Calculated properties

| Compound | Space group | Method | Result |
|---|---|---|---|
| C<sub>6</sub>H<sub>8</sub>N<sub>2</sub>O | #14 | r2SCAN+rVV10 | electron m* (∥ b) 1.4 m_e; conduction-band effective mass at 3° from the a axis 21 m_e |
| Au6ZnIn | P4/mmm | DFT (r2SCAN) | bare Drude plasma energy 8.31 eV; −ε′/ε″ (633 nm) 1.1; α<sub>s</sub> (opaque sample) 22 %; luminous transmittance T<sub>lum</sub> for a 10 nm thin film 37 %; spectral width of the hyperbolic regime 0.00 eV; mean imaginary dielectric constant ε₂ due to interband transitions at wavelengths of 800 to 2500 nm 8.4 |